Computed values

We ran PBEsol on single-layer NbOI2-type NbOFCl in which Cl and F occupy alternate bridge sites and each short metal pair straddles a bridging Cl (in a form with no polar shift, on the polar form's lattice) (remark: not checked against measurements) and found that its energy relative to the polar phase is 23.09 meV per 8-atom cell.
When an NbOI2-type monolayer of TaOClBr (Cl and Br on alternate bridges, with the metals paired across Cl) (in a form with no polar shift, on the polar form's lattice) is calculated with PBEsol (remark: not checked against measurements; it has no polar well), the energy relative to the polar phase is 0.0 meV per 8-atom cell.
When an NbOI2-type monolayer of HfOF2 (in a form with no polar shift, on the polar form's lattice) is calculated with PBEsol (remark: not checked against measurements; it has no polar well), the energy relative to the polar phase is 0.0 meV per 8-atom cell.